Calculated properties

amorphous InGaZnO4 capped with amorphous SiO2, Ga atom (bonded to 5 O at 1.80 to 2.19 Å; 4.1 Å from the defect's centre; 0.9 Å into the amorphous InGaZnO4 from the interface) at C on O's site with added H (charge +7; 4.5 Å into the amorphous InGaZnO4 from the interface) in a stack by HSE06 ΔSCF (remark: atoms' shifts narrowly missed their lab check; one small model of the interface; includes a wider rearrangement of the stack; an unsure alignment; atoms move off their sites) => ΔE_B(Ga 2p) referenced to the average line position inside the a-InGaZnO4 layer without the defect 1.72 eV
non-crystalline In2O3, O atom (bonded to 3 In; 1.58 Å from the defect) at interstitial H (charge -1; as a hydroxyl; nearest metals In at 2.4 Å, In at 2.5 Å, In at 2.7 Å, In at 2.9 Å and In at 2.9 Å) by DFT (r2SCAN) (remark: not checked against measurements; a learned potential made the glass; it may ionize in a larger cell; metals trap two of the electrons, and in HSE06 such forms are almost never as stable as charge +1; includes a lasting rearrangement of the glass; without the cell's charged background, about 0.2 eV higher per unit of positive charge; with the core hole its sign may differ) => O 1s XPS binding energy shift (initial-state approximation) referenced to the mean of all O sites in the defect-free film -0.04 eV, initial-state chemical shift of the O 1s XPS binding energy from the same atom's defect-free value 0.19 eV
vacancy-compensated Er-doped Pca2₁ HfO2, Er on 6.25% of cation sites and vacancies on 1.56% of O sites, (001) layer under equibiaxial strain of +2%, one Hf30Er2O63 special quasi-random cell, domain-wall-free polarization reversal through the tetragonal phase by r2SCAN+rVV10 (remark: the tetragonal structure is no minimum here, so the path may pass by others; 4f levels left out) => saddle-point volume per cation site 34.58 Å^3, calculated energy gap (at the transition state) 4.32 eV
C dangling bond with three C back-bonds near the SiO2-on-diamond(111) interface, 0.7 Å into the diamond from interface 1, total charge 0, reaction: C• + HF → C-F + H by r2SCAN + harmonic transition-state theory (remark: one path at one site in one model; only H's modes are counted; no tunnelling; not checked against measurements) => deuterium kinetic isotope effect (k_H/k_D) on the forward rate constant at 125 °C 7.5, deuterium kinetic isotope effect (k_H/k_D) on the forward rate constant at 400 °C 3.2, H/D KIE for the reverse step at 125 °C 1.4, H/D KIE for the reverse step at 400 °C 1.4
Si(001)-(2×1):H surface (termination intact outside the sites involved), band of the antisymmetric B-H stretch of BH2 bonded to two Si (one mode per cell) at the reacting site after the step BH3(g) → BH2* + H* (at neighbouring atoms of two dimers in one row (bare Si and bare Si)), supercell cross-section 2.4 nm² by r2SCAN+rVV10 (remark: the product may have lower forms) => harmonic wavenumber 2645 cm^-1, Morse-corrected vibrational frequency 2545 cm^-1, harmonic frequency with H replaced by D 1976 cm^-1
reaction Ni(acac)2(g) + 13/11 SiH4(g) → Ni(s) + 13/11 SiH3OC(CH3)(CHC(CH3)(O))(g) + 4/11 CH3C(CH2)OH(g) + 13/11 C2H4(g) + 7/11 CO2(g), acac: acetylacetonate by CCSD(T) with measured sublimation enthalpies => enthalpy change of the reaction at 298 K 0.18 eV
clean Ir(111), ordered monolayer of the thiol C7H8S (R-SH → RS* + ½ H2, R = benzyl), 2-molecule cell, 5.24 molecules/nm² by BEEF-vdW on rev-vdW-DF2 geometries (remark: not checked against measurements) => work function of the unfunctionalized surface 5.71 eV
amorphous 1:3:6 indium-gallium-zinc oxide, O atom (bonded to 4 Zn; 3.57 Å from the defect) at an O vacancy holding two H (charge 0; as two H on metals; the missing O was bonded to 3 In and 1 Zn; nearest metals Zn at 2.3 Å, In at 2.3 Å, In at 2.4 Å, In at 2.5 Å and In at 3.0 Å) by HSE06 on r2SCAN geometries (remark: such values missed their lab check; a learned potential made the glass; the sign means little, as η is near 1) => oxygen-17 quadrupolar coupling C_Q 2.22 MHz
Ga-Zn-O in the amorphous phase (Ga:Zn at. ratio 1:2), O atom (bonded to 1 Ga and 3 Zn; 3.82 Å from the defect) at interstitial H (charge -1; as a hydroxyl; nearest metals Zn at 2.2 Å, Zn at 2.4 Å, Zn at 2.5 Å, Zn at 2.6 Å and Zn at 2.7 Å) by HSE06 on r2SCAN geometries (remark: such values missed their lab check; a learned potential made the glass; metals trap two of the electrons, and in HSE06 such forms are almost never as stable as charge +1; includes a lasting rearrangement of the glass; the sign means little, as η is near 1) => oxygen-17 quadrupolar coupling C_Q 3.17 MHz
Co substituting for Cu at the Σ5 (310)[001] symmetric tilt grain boundary in θ-CuAl2, 1.1 solute atoms per nm² by PBEsol + Landauer transport (remark: the same calculation in r2SCAN missed its lab check on pure metals' clean boundaries; may include another fault beside the boundary; may not be converged) => excess specific resistance relative to the clean boundary 0.047 fΩ m², area-normalized resistance 0.494 fΩ m², average electron reflection coefficient 32.1 %, Landauer–Büttiker conductance per unit area 0.6496 ×10¹⁵ S/m²
bare AlN(10-10), ordered monolayer of the carboxylic acid C13H10O2 (R-COOH → RCOO* + H*, R = biphenyl-4-yl, H* on a surface anion), 3.24 molecules per nm², 1 per cell by optB88-vdW on rev-vdW-DF2 geometries (remark: not checked against measurements) => reaction energy per molecule relative to the uncoated surface and gas-phase molecules (negative = favorable) -5.63 eV
H-terminated Ge(110) (one H per surface Ge atom), etch step (*Ge)(*GeH)GeF2 + HF(g) → (*GeH)GeF3 + *GeH (HF breaking the Ge-Ge back bond; once the site has reacted with 1 HF), supercell cross-section 1.36 nm² by r2SCAN+rVV10 => Ge-F distance at the transition state (a bond that the reaction forms) 2.05 Å, Ge-H distance at the transition state (a bond that the reaction forms) 1.97 Å, scissile F–H bond length in the transition structure 1.05 Å, TS bond distance of the Ge–Ge bond cleaved in the reaction 3.29 Å, lower bound on the wavenumber of the unstable (imaginary) mode at the TS 229 cm^-1
amorphous In-Ga-Zn oxide (In:Ga:Zn = 3:1:2), O atom (bonded to 3 In and 1 Zn; 3.41 Å from the defect) at two interstitial H from a split H2 (charge 0; as one H on metal and a hydroxyl; the metals nearest to either H are Zn at 1.6 Å, Zn at 1.9 Å, Ga at 2.3 Å, Zn at 2.5 Å and In at 2.7 Å) by DFT (r2SCAN) (remark: such values missed their lab check; a learned potential made the glass; includes a lasting rearrangement of the glass) => oxygen-17 quadrupolar coupling C_Q 2.38 MHz, η_Q 0.32
gaseous FeH2, name: iron dihydride by G0W0@ωB97X-D3(BJ)//ωB97X-D3(BJ) (remark: not checked against measurements) => ionization energy of occupied level 1, counted from the highest, degenerate levels grouped 10.1 eV, ionization energy of occupied level 2, counted from the highest, degenerate levels grouped 10.3 eV, ionization energy of occupied level 3, counted from the highest, degenerate levels grouped 11.4 eV, ionization energy of occupied level 4, counted from the highest, degenerate levels grouped 12.3 eV, ionization energy of occupied level 5, counted from the highest, degenerate levels grouped 13.1 eV, ionization energy of occupied level 6, counted from the highest, degenerate levels grouped 14.3 eV
hydroxylated wurtzite ZnO(0001), with 5.6 bridging OH per nm², C atom (in C2H5OZn; bonded to 3 H and C) of the adsorbed product of the step O-ZnEt* + H2O2 → O-Zn(OEt)* + H2O (earlier: ZnEt2 binds at O-H and loses Et as C2H6), coverage 0.92 per nm² by PBEsol ΔSCF on r2SCAN+rVV10 geometries (remark: not checked against measurements; the slab has an unscreened polarization field; the product may have lower forms) => ΔBE(C 1s) relative to the C bonded to 3 H and C in gaseous diethylzinc -2.20 eV
OH-covered SiO2 (101) surface (α-cristobalite model) with 4.9 (Si-O)3Si-OH groups per nm², etch step (*O)3SiF + HF(g) + HF(g) → (*O)2SiF2 + *OH + HF(g) (HF breaking the Si-O back bond, with a second HF as the proton's relay), 1.63 nm^2 surface supercell by r2SCAN+rVV10 => zero-point correction to the activation barrier from the adsorbed state -0.08 eV, difference in zero-point vibrational energy between the transition state and the separated reactants 0.09 eV, ZPE correction to the coadsorption energy of the two reactant molecules before reaction 0.17 eV, ΔZPE of reaction (separated reactants → separated products) 0.10 eV